Within HSE06@PBE, the (001) facet of rocksalt sodium bromide (#225) (8.9 Å thick) is found to have an ionization energy of 7.2 eV.
Within GGA-PBEsol, a sheet of BiSbTe3 is found to have an ionization energy of 5.2 eV.
ZnCo2S4 (#227) was studied in GGA-PBE, where its theoretical band gap equals 0.6 eV.
GaAlS3 (R3c) was studied in GGA-PBE, where its volume equals 18 Å³/atom.